First-principles data

Calculations on an O atom (bonded to 1 In and 2 Ga; 3.02 Å from the defect) (the lower in shift of 2 such) at interstitial H (charge +1; as a hydroxyl; nearest metals Ga at 2.5 Å, Ga at 2.6 Å, In at 2.6 Å, Ga at 2.9 Å and Zn at 3.1 Å) in non-crystalline InGaZnO<sub>4</sub> with r²SCAN (remark: not checked against measurements; a learned potential made the glass; without the cell's charged background, about 0.2 eV higher per unit of positive charge; with the core hole its sign may differ) yield an initial-state contribution to the O 1s binding energy shift from the average over O atoms in the defect-free film of -0.10 eV and an initial-state contribution to the O 1s binding energy shift, referenced to the same atom with no defect present of -0.01 eV.

With HSE06 on r2SCAN+rVV10 geometries, we obtain for Mg-doped antipolar orthorhombic Pbca ZrO<sub>2</sub> with 3.12% Mg on the cation sites and 1.56% charge-compensating O vacancies on the O sites (in-plane lattice fixed to the polar phase's (001) plane at -1% biaxial strain, most stable orientation of this phase, one Zr<sub>31</sub>MgO<sub>63</sub> special quasirandom structure) (remark: not checked against measurements) a HOMO energy relative to the polar Pca2_1 film, anion-aligned of -0.10 eV and a lowest unoccupied level relative to that of the polar Pca21 film, aligned at the anions of -0.05 eV.